{"compound": "F2H3K5", "space_group": "C2/m", "method": "DFT-r2SCAN", "hole mass (at 11° from a) [m_e]": 2.0, "hole mass (along b) [m_e]": 2.3, "hole mass (at 11° from the normal to the ab plane) [m_e]": 4.6}
{"compound": "Br2Zr", "space_group": "P-1", "method": "r2SCAN+rVV10", "hole mass (at 10° from c) [m_e]": 3.7, "hole mass (at 7° from b) [m_e]": 4.5, "hole mass (normal to the bc plane) [m_e]": 40}
{"compound": "AsFeLi4O6", "space_group": "C2", "method": "r2SCAN+U", "hole mass (along b) [m_e]": 4.3, "hole mass (at 10° from [101]) [m_e]": 5.2, "hole mass (at 10° from [10−1]) [m_e]": 5.6}
{"compound": "Cd5OS4", "space_group": "I-4m2", "method": "DFT-r2SCAN", "hole mass (in the ab plane) [m_e]": 1.3, "hole mass (along c) [m_e]": 2.8}
{"compound": "Cs2O4Zn3", "space_group": "Ibam", "method": "DFT-r2SCAN", "hole mass (along b) [m_e]": 2.6, "hole mass (along a) [m_e]": 2.9, "hole mass (along c) [m_e]": 4.9}
{"compound": "MgSeO3·2H2O", "space_group": "P21/c", "method": "DFT-r2SCAN", "hole mass (along b) [m_e]": 4.6, "hole mass (at 13° from [101]) [m_e]": 10, "hole mass (at 11° from [10−1]) [m_e]": 11}
{"compound": "BiFrO8Se2", "space_group": "R-3", "method": "DFT-r2SCAN", "hole mass (in the ab plane) [m_e]": 7.0, "hole mass (along c) [m_e]": 13}
{"compound": "BaFeCr2O8", "space_group": "C2/m", "method": "r2SCAN+U", "hole mass (along b) [m_e]": 1.7, "hole mass (at 2° from a) [m_e]": 10}
{"compound": "O24P6Sb2Ti3", "space_group": "R3", "method": "DFT-r2SCAN", "hole mass (in the ab plane) [m_e]": 8.6, "hole mass (along c) [m_e]": 14}
{"compound": "K2LaO4Pu", "space_group": "P2/m", "method": "DFT-r2SCAN", "hole mass (along b) [m_e]": 12, "hole mass (at 4° from a) [m_e]": 35}
{"compound": "CrKNa2O4", "space_group": "I222", "method": "r2SCAN+U", "hole mass (along a) [m_e]": 6.0, "hole mass (along c) [m_e]": 30}
{"compound": "AlBr7Zr", "space_group": "Pc", "method": "r2SCAN+rVV10", "hole mass (at 15° from the normal to the bc plane) [m_e]": 9.8, "hole mass (along b) [m_e]": 10, "hole mass (at 15° from c) [m_e]": 19}